Computed values

Q: What does DFT-PBEsol give for the band of the antisymmetric deformation of CH3 bonded to Si (18 modes per cell) on (111) face of silicon with one CH3 grafted onto each outermost silicon atom (1.2 nm² supercell) (remark: not checked against measurements)?
A: The infrared intensity (per cell, field normal to the surface) is 0.0 km/mol.

Task: estimate the DFT-PBEsol result for the band of the bend of CH bonded to two C and Mg (mixed with the C-C stretch of CH bonded to two C and Mg; the 2nd highest in wavenumber of 4 such; 2 modes per cell) at the reacting site after the step O-SiMe3* + MgCp2 → O-Mg(C5H5)* + Si(C5H5)Me3 (earlier: SiMe3(NMe2) binds at O-H and loses NMe2 as HNMe2) on α-cristobalite SiO2(101) with 4.9 single silanols per nm² (1.6 nm² cell) (remark: not checked against measurements; the product may have lower forms; rough, from few k-points).
Answer: infrared intensity (per cell, summed over both in-plane directions) 31 km/mol

Task: estimate the r²SCAN+rVV10 result for the band of the bend of NH bonded to Hf and N (mixed with the twist of NH2 bonded to Hf and N; one mode per cell) at the reacting site after the step N-HfCl3* + N2H4 → N-HfCl2(NHNH2)* + HCl (earlier: HfCl4 binds at N-H and loses Cl as HCl) on (0001) surface of β-Si3N4 bearing 6.0 NH2 and 6.0 NH per square nanometer (1.5 nm² supercell) (remark: not checked against measurements; the product may have lower forms).
Answer: infrared intensity (per cell, field normal to the surface) 1.6 km/mol